Simulation summary

Crystal	Space group	System	Functional	Remark	Result
amorphous In-Ga oxide (In:Ga = 2:1)	-	In atom (bonded to 6 O at 2.07 to 2.49 Å), defect-free, quenched sample 4	HSE06 on r²SCAN geometries	such values missed their lab check, which had only other elements; a learned potential made the glass	¹¹⁵In C_Q -235 MHz
quartz (SiO<sub>2</sub>)	P3<sub>2</sub>21	complex of a hydrogen interstitial defect and a sulfur-for-oxygen substitution, N↑ − N↓ equivalent to 1 μB at q = +2 and 0 μB at q = +1, higher-lying local minimum at q = +1	HISS	the same atoms are lower as another defect; the pair isn't bound at some charges	total mass-weighted distortion ΔQ (+2/+1) 2.92 amu^½ Å; maximum atomic displacement between charge states +2 and +1 0.22 angstrom
β-Si<sub>3</sub>N<sub>4</sub>(0001) surface with 6.0 OH and 6.0 NH groups per nm²	-	C atom (bonded to 3 H and C; 2.7 Å above the adsorbate-free surface's top heavy atom) of intact adsorbed GaEt3, coverage = 0.67/nm2	PBEsol ΔSCF on r²SCAN+rVV10 geometries	not checked against measurements; the surface is metastable, as it has a lower form	C 1s XPS chemical shift vs. C bonded to 3 H and one C in gaseous TEGa -1.06 eV
zircon-type ZrSiO<sub>4</sub>	-	complex of a vacant zirconium site and a fluorine-for-oxygen substitution, charge 0, spin 1/2, about C1 symmetry, nucleus: Si with 4 O at 1.60 to 1.69 Å, 1.69 Å from the atom with the most spin	DD-PBE0 on HSE06 geometries	this charge is never the stable one	∫(ρ↑ − ρ↓) dV over the atom's Voronoi cell -0.005 electrons
aminated monoclinic HfO2(001), with 3.8 bridging NH2 and 3.8 bridging OH per nm²	-	band of the O-H stretch of hydrogen-bonded OH bonded to two Hf (the lower in wavenumber of 2 such; one mode per cell) at the reacting site after the step N-H* + HfCl4 → N-HfCl3* + HCl, 1.1 nm² cell	rev-vdW-DF2	not checked against measurements; the product may have lower forms	infrared band strength per cell for out-of-plane polarisation 1.2 km/mol
diamond (C)	-	substitutional mercury atom, charge -1, spin 1/2, about C3v symmetry, nucleus: C with 4 C at 1.52 to 1.54 Å, 3.67 Å from the atom with the most spin, mean of 3 alike	r²SCAN on HSE06 geometries	-	∫(ρ↑ − ρ↓) dV over the atom's Voronoi cell 0.008 electrons
Co	P6<sub>3</sub>/mmc	[-12-10] step on the (10-10) surface, monolayer-high step on the unreconstructed (40-41) vicinal surface, 15.8 Å wide terraces with closely spaced top two planes, PBEsol minimum-energy edge termination with 8-fold coordinated Co as its least coordinated atom	PBEsol	-	reduction in step energy per period due to relaxation 11 meV; total coordination deficit per step period relative to the terraces (r<sub>cut</sub> = 2.92 Å) 1; step-edge repeat length 2.45 angstrom; step height 2.13 angstrom
antipolar o-Hf<sub>0.25</sub>Zr<sub>0.75</sub>O<sub>2</sub> (Pbca) with 12.5% Y cation substitution compensated by 3.12% vacancies on the O sublattice	-	fully relaxed, single Zr<sub>21</sub>Hf<sub>7</sub>Y<sub>4</sub>O<sub>62</sub> SQS	r²SCAN	-	shortest pseudocubic lattice parameter 5.085 angstrom; b<sub>pc</sub> (a<sub>pc</sub> ≤ b<sub>pc</sub> ≤ c<sub>pc</sub>) 5.149 angstrom; longest edge of the pseudocubic cell 5.276 angstrom
amorphous GeSe2	-	one He atom, at one cell's lowest site, centred 3.69 Å from the nearest atom of the undisturbed glass, closest contact He to Se 3.70 Å	PBE0-D3(BJ) on r²SCAN+rVV10 geometries	not checked against measurements; a learned potential made the glass	solution energy (relative to the free gas, negative if bound) -0.03 eV
N diffusion into the Cu(111) surface	-	N coverage 5.9 nm⁻² (3 per cell), least strongly bound atom, lowest-energy adsorption site → lowest-energy subsurface site (depth ≤ 2.15 Å), others stay on the surface	rev-vdW-DF2	not checked against measurements; this atom moved to a lower site on the surface, so it may no longer be the most weakly bound; metastable, as a structure with two adatoms bonded lies lower; the highest saddle was missed, so the barrier is only a lower bound; the saddle leads back to the surface on both sides, so it isn't this hop's and may be wrong	rate prefactor ν at 300 °C 9e+12 s⁻¹
Si dangling bond with two Si and one O back bonds near the Si(001)/HfSiO<sub>4</sub> interface	-	0.7 Å into the Si from interface 1, the upper (001) face of Si against HfSiO4, total charge 0, reaction: Si-H + H′2 → Si-H′ + HH′	r²SCAN	one path at one site in one model; the products have a lower arrangement; only H's modes are counted; the same calculation in HSE06 missed its lab check	forward-barrier shift from zero-point motion with hydrogen -0.020 eV; zero-point energy correction to the forward activation energy, with deuterium -0.014 eV; zero-point contribution to the barrier of the back reaction with hydrogen -0.062 eV; zero-point vibrational energy correction to the reverse activation barrier, deuterium isotope -0.044 eV; change in reaction energy due to zero-point energy, for hydrogen 0.042 eV; zero-point energy correction to the reaction energy, with deuterium 0.030 eV
Ni(iPr-dad)2 adsorbed on Ni/Si-terminated NiSi(111) precovered with 3.9 CH3 per nm²	-	1.54 nm² cell, iPr-dad: 1,4-diisopropyl-1,4-diazabutadiene	rev-vdW-DF2	this method missed its lab check on clean surfaces	adsorption energy ΔE<sub>ads</sub> (exothermic negative) -0.90 eV